Computed values

Compound, Symmetry, System, Theory, Remark, Result
Mo-on-Al substitution near the interface between an amorphous Al₂O₃ overlayer and a MoS₂ monolayer, -, "site in the amorphous Al₂O₃ film, 2.9 Å off interface 1, CN = 4 (O)", HSE06+D3(BJ), one site in one model; one charge is only metastable; the glass itself may hold the carrier; this method missed its lab check, "E(+3/+2) − Ev, 1L-MoS₂ -0.09 eV; EC − ε(+3/+2) for monolayer MoS₂ 2.21 eV; defect level (+3/+2) above EV of a-Al₂O₃ 0.58 eV; (+3/+2) charge transition level below the CBM of amorphous Al₂O₃ 4.85 eV"
CH3CH(CH3)OH adsorbed on Si/Ti-terminated Ti5Si3(0001), -, -, r2SCAN+rVV10//rev-vdW-DF2, "the same calculation in rev-vdW-DF2 missed its lab check; run without spin, with rev-vdW-DF2's change with spin added; the program warned about an electronic state", adsorption energy ΔE_ads (exothermic negative) -1.33 eV; E_f [CH₄(g)/H₂O(g)/H₂(g) reference] 1.05 eV
cubic diamond (C), -, "nearest-neighbor B_{C}–Sn_{C} pair, charge 0, C3v symmetry, atom: the defect's B, with 3 C and 1 Sn as neighbours", RPBE at r2SCAN's lattice, -, Einstein frequency along the stiffest axis (all other atoms fixed) 1032 1/cm
bond scission of adsorbed Al(CH₂CHCH₂)I that gives AlI* and CH₂CHCH₂* on the Al-terminated (100) surface of NiAl, -, -, rev-vdW-DF2, "the saddle has no imaginary mode on a rigid slab; the barrier may be too low, as DFT didn't follow the whole path", "Al–C distance in the transition state, breaking bond 2.52 Å; q_Bader(ads) at the TS -2.31 e; ZPE correction to the forward barrier -0.03 eV"
the gas-phase ligand exchange MoHCl3 + SiH4 → MoH2Cl2 + SiH3Cl, -, -, ωB97M-V//ωB97X-D3(BJ), not checked against measurements, enthalpy change from reactants to products at 298 K 49.8 kJ mol⁻¹; Gibbs free energy change for the reaction at 100 °C and 1 bar 41.8 kJ mol⁻¹; Gibbs free energy change for the reaction at 200 °C and 1 bar 39.2 kJ mol⁻¹; Gibbs free energy change for the reaction at 300 °C and 1 bar 36.5 kJ mol⁻¹; Gibbs free energy change for the reaction at 400 °C and 1 bar 33.7 kJ mol⁻¹
As vacancy near the interface of pseudomorphic In₀.₅Ga₀.₅As on InP(001), -, "in the In₀.₅Ga₀.₅As, 0.8 Å away from interface 1, site bonded to 1 gallium and 3 indium atoms", hybrid DFT (HSE06), one site in one model; one charge is only metastable; not converged with the cell's size; this method missed its lab check, thermodynamic charge transition level ε(-2/-3) referenced to the InP valence band maximum 1.70 eV; energy from the -2/-3 defect transition level up to the InP CBM -0.38 eV
rhombohedral LaAlO₃, -, Pᵢ center, hybrid DFT (HSE06), a lower state may be missing; this method missed its lab check, most positive stable charge 5 e; q_min (lowest stable charge state) -1 e
h-BN, P6₃/mmc, "nearest-neighbor O_{N}–Si_{B} pair, at the measured lattice, charge -2, C1 symmetry, atom: the defect's O, with 2 B as neighbours", hybrid DFT (HSE06), -, Einstein frequency along the stiffest axis (all other atoms fixed) 895 1/cm